At the optB88-vdW level, Pd substituting for Ir (site 1 of 3) in Sr2MgIr4Sb3 [C222] (1 in 12) (remark: doubtful: it includes the strain energy of another functional's geometry) shows an energy of substitution of -0.68 eV.
According to r2SCAN+D3(BJ), the (112̄0) surface of trigonal F₆GeLiRb [P312] (7.8 Å slab) has an electron affinity (EA) of 3.19 eV.
According to DFT (r2SCAN), the (010) surface of WPt5 [Cmmm] (17.6 Å film) has a mean nearest-neighbour (NN) spacing of 2.702 angstrom, a film thickness (nucleus to nucleus) of 15.44 angstrom and a smallest interatomic separation of 2.675 angstrom.
According to DFT-LDA, the (112̄0) surface of rhombohedral HInKSb [R3m] (9.1 Å slab) has an ionization potential of 4.11 eV.
According to SevenNet-l3i5 (machine-learned potential), orthorhombic N₂OTaY [Pmc2₁] has a B0 of 156 GPa.
According to DFT (r2SCAN), a neutral missing Ga atom (5-fold site) in hexagonal Ga₆Rh₄Sr [P6̄m2] (33-atom supercell, referenced to the pure elements) has a formation energy E_f of 2.26 eV.
According to BLYP, cubic CoHfInPd [F4̄3m] has a DOS within ~0.4 eV of EF of 0.740 states/eV per atom and a maximum local spin moment of 0.482 Bohr magnetons.
According to AM05, Au substituting for Li in LiPd2 [Fd-3m] (1 in 8) has a DOS within ~0.4 eV of EF of 0.502 states/eV per atom.
At the DFT (PBEsol) level, W substituting for Zr in HfZrN2 [P-6m2] (1 in 9) shows an energy of substitution of 3.31 eV.
At the BEEF-vdW level, Pt substituting for Ta in M-type GdTaO4 [C2/c] (1 in 4) shows a calculated largest energy gap near the Fermi level of 1.728 eV and a calculated occupied-unoccupied gap of 0.291 eV.
According to DFT (PBEsol), neutral H at an interstitial site in tetragonal Mg₅Zn [P4/mmm] (54-atom supercell, Zn-rich conditions) has a formation energy E_f of -0.01 eV.
At the DFT (PBEsol) level, the (100) surface of tetragonal Co₂CsS₂ [I4/mmm] (7.4 Å slab) shows a net magnetization of 0.00 μB/atom.
Experimentally, Na (Im-3m) has a C11 of 7.3 GPa (300 K), a C12 of 6.2 GPa (300 K) and a C44 of 4.34 GPa (bcc, single crystal, 299 K, adiabatic). At the DFT (PBEsol) level, Na [Im-3m] shows a DOS within ~0.4 eV of EF of 0.459 states/eV per atom, a single-crystal elastic constant C11 of 7.94 GPa, a single-crystal elastic constant C12 of 7.83 GPa and a single-crystal elastic constant C44 of 7.24 GPa.
According to hybrid DFT (HSE06), the (100) surface of MoGeSi [P4/nmm] (13.6 Å film) (remark: doubtful: it includes the strain energy of another functional's geometry) has a surface energy σ of 2.21 J/m^2.
According to r2SCAN+rVV10, neutral antisite Al on the Ir sublattice in orthorhombic Al₂InIr₂NiTi₃ [Amm2] (27-atom simulation cell) has a DOS within ~0.4 eV of EF of 0.424 states/eV per atom.
At the PBEsol+D3(BJ) level, the (010) surface of Mg2Cd2S3Se [Cm] (10.3 Å film) (remark: doubtful: it includes the strain energy of another functional's geometry) shows a surface energy σ of 0.66 J/m^2.
At the BLYP level, the (0001) surface of rhombohedral Ir₂RuY₄ [R3̄m] (15.5 Å slab) (remark: doubtful: it includes the strain energy of another functional's geometry) shows a surface energy σ of 0.76 J/m^2.
At the HSE12 level, the (10-10) surface of CsKNa2Te2 [P-3m1] (9.3 Å film) shows an ionization potential of 4.41 eV.
According to DFT (r2SCAN), Sc2Ag3 [I4/mmm] has a volume per atom of 19.1 Å³ per atom.
According to DFT (PBEsol), hexagonal EuPPd [P6₃/mmc] has a DOS within ~0.2 eV of EF of 1.976 states/eV per atom, a spin polarization P close to the Fermi level of 88.54 % and a maximum local spin moment of 6.609 Bohr magnetons.
At the PET-OMat-S (machine-learned potential) level, trigonal Mo₃Nb₄Ru₂ [P3̄m1] shows a lowest optical phonon frequency at Γ (imaginary shown as negative) of 120.5 cm-1.
At the DFT (r2SCAN) level, the (010) surface of monoclinic GaN₆Sc₅ [C2/m] (4.7 Å slab) shows a surface energy σ of 3.23 J/m^2.
According to DFT (r2SCAN), B-site Si in tetragonal Al₂As₃B [I4̄m2] (1 in every 5 substituted) (remark: doubtful) has a total spin magnetic moment of the cell of 0.259 Bohr magnetons and a maximum local spin moment of 0.031 Bohr magnetons.
At the DFT-LDA level, orthorhombic Al₆Fe [Cmcm] shows a DOS within ~0.4 eV of EF of 0.341 states/eV per atom.